Computed values

1. monoclinic FeCoP2S6 [C2], freestanding sheet, 1L nanosheet: rev-vdW-DF2 ionization energy 5.29 eV
2. CuP2 [P21/c], (001) surface, 13.7 Å film: DFT-HSE06 (remark: doubtful: the step to a band edge, which was taken from another method's bands, may not hold here) ionization energy 5.61 eV
3. CuPt-ordered Ga0.5Al0.5As(11-20) slab, 4.0-Å-thick slab: DFT-PBE ionization energy 5.47 eV
4. rhombohedral ordered Sc0.5Ga0.5N(11-20) slab [R-3m], 9.3-Å-thick slab: DFT-PBEsol ionization energy 4.06 eV
5. trigonal CdHgZnSe3(11-20) slab [P3m1], 4.2-Å-thick slab: DFT-PBE ionization energy 5.67 eV
6. monoclinic Ba2LaTaO6(010) slab [C2/m], 9.1-Å-thick slab: DFT-PBE ionization energy 4.66 eV
7. rutile SnO2 [P42/mnm], (110) surface, 10.1 Å film: TPSS ionization energy 7.28 eV; vs measured: SnO2 (P42/mnm): ionisation energy 8.6 eV
8. trigonal GaBN2(11-20) slab [P3m1], 7.2-Å-thick slab: DFT (LDA) ionization energy 5.53 eV
9. trigonal InGaSSe [P3m1], freestanding sheet, 1L nanosheet: HSE06@PBE (remark: doubtful) ionization energy 6.34 eV
10. Al5P4As [I-4], (100) surface, 4.4 Å film: DFT-HSE06 ionization energy 5.91 eV
11. rhombohedral ordered In0.5Ga0.5Se [R3m], freestanding sheet, 3 layers thick: r²SCAN+D4 (remark: doubtful) ionization energy 5.94 eV
12. monoclinic ordered GeS0.75Se1.25(100) slab [C2], 5.1-Å-thick slab: DFT-PBE ionization energy 5.69 eV
13. hexagonal SnSe2(10-11) slab [P6_222], 10.1-Å-thick slab: PBE+D3 (remark: doubtful: the cells may differ in a second way, such as a distortion that only some of them made, so their differences needn't come from the stated change) ionization energy 5.96 eV
14. trigonal In3P2As(11-20) slab [P3m1], 4.2-Å-thick slab: DFT-r2SCAN ionization energy 5.52 eV
15. ZrOSe [P4/nmm], (100) surface, 7.3 Å film: DFT-PBE ionization energy 5.09 eV
16. zinc-blende GaN(110) slab [F-43m], 11.1-Å-thick slab: DFT-PBE ionization energy 5.63 eV; vs measured: GaN (P63mc): ionisation energy 7.5 eV (p-type; sum of electron affinity and band gap)
17. A-type Lu2O3 [P-3m1], (0001) surface, 11.5 Å film: DFT-PBEsol ionization energy 6.51 eV
18. NbSeSI2, sheet: PBE0@PBE ionization energy 5.85 eV
19. rhombohedral ordered GaTe0.5Se0.5 [R3m], freestanding sheet, 1L nanosheet: DFT-r2SCAN (remark: doubtful) ionization energy 5.33 eV
20. trigonal SnGe2S3(11-20) slab [P3m1], 7.7-Å-thick slab: DFT (LDA) ionization energy 5.09 eV
21. Ge5CP6, freestanding sheet: DFT-PBEsol (remark: doubtful) ionization energy 5.68 eV
22. monoclinic B4N3P(010) slab [Cm], 5.4-Å-thick slab: HSE06@PBE ionization energy 6.41 eV
23. zinc-blende Si0.5Ge0.5(110) slab, slab thickness 4.0 Å, H-passivated: DFT-PBE ionization energy 5.04 eV
24. rhombohedral MgSnAs2(11-20) slab [R3m], 6.5-Å-thick slab: RPBE ionization energy 4.80 eV